formula; symmetry; theory; calculated band gap [eV]
Hf2MgC; Cmcm; r2SCAN; 0.0